DFT results

Ba₂YCoO₅ (space group P2₁/c) by r2SCAN+U → gap slope with pressure -13.1 meV/GPa, calculated gap slope with log volume 1.09 eV, calculated least direct gap slope with log volume 1.32 eV, log moment slope with log volume 0.04, hydrostatic bulk modulus 83.2 GPa
CuTaS₃ (space group Pnma) by DFT (r2SCAN) → gap slope with pressure -18.4 meV/GPa, calculated gap slope with log volume 0.86 eV, calculated least direct gap slope with log volume 1.09 eV, hydrostatic bulk modulus 46.9 GPa
Hf3Ni4Bi2Sb2 (space group I-42m) by DFT (r2SCAN) → gap slope with pressure 11.5 meV/GPa, calculated gap slope with log volume -1.31 eV, calculated least direct gap slope with log volume -1.18 eV, hydrostatic bulk modulus 114 GPa
MnCrNbO₆ (space group P4₂nm) by r2SCAN+U → gap slope with pressure 11.0 meV/GPa, calculated gap slope with log volume -2.54 eV, log moment slope with log volume 0.44, hydrostatic bulk modulus 230 GPa
LiSrB₃S₆ (space group Cc) by DFT (r2SCAN) → gap slope with pressure -43.9 meV/GPa, calculated gap slope with log volume 1.03 eV, calculated least direct gap slope with log volume 0.75 eV, hydrostatic bulk modulus 23.5 GPa
TlS₂IO₈ (space group C2/m) by DFT (r2SCAN) → gap slope with pressure -52.3 meV/GPa, calculated gap slope with log volume 0.46 eV, calculated least direct gap slope with log volume 0.17 eV, hydrostatic bulk modulus 8.7 GPa
InGaF₄ (space group C2/c) by DFT (r2SCAN) → gap slope with pressure -145 meV/GPa, calculated gap slope with log volume 5.89 eV, calculated least direct gap slope with log volume 5.89 eV, hydrostatic bulk modulus 40.7 GPa
YZrSbO₆ (space group P-31c) by DFT (r2SCAN) → gap slope with pressure 33.5 meV/GPa, calculated gap slope with log volume -4.85 eV, calculated least direct gap slope with log volume -4.85 eV, hydrostatic bulk modulus 145 GPa
BaWS4 (space group P21/c) by r2SCAN+rVV10 → gap slope with pressure -39.9 meV/GPa, calculated gap slope with log volume 1.12 eV, calculated least direct gap slope with log volume 1.12 eV, hydrostatic bulk modulus 28.0 GPa
(NH₄)₄P₄S₈·2H₂O (space group Pbam) by r2SCAN+rVV10 → gap slope with pressure -36.5 meV/GPa, calculated gap slope with log volume 0.66 eV, calculated least direct gap slope with log volume 0.17 eV, hydrostatic bulk modulus 18.0 GPa
NaSm₂IrO₆ (space group P2₁/c) by DFT (r2SCAN) (remark: 4f levels left out; 4f moments left out) → gap slope with pressure -6.4 meV/GPa, calculated gap slope with log volume 0.82 eV, calculated least direct gap slope with log volume 0.82 eV, log moment slope with log volume 0.13, hydrostatic bulk modulus 129 GPa
Ge₇Si₉ (space group P1) by DFT (r2SCAN) → gap slope with pressure -17.2 meV/GPa, calculated gap slope with log volume 1.48 eV, calculated least direct gap slope with log volume 1.58 eV, hydrostatic bulk modulus 86.1 GPa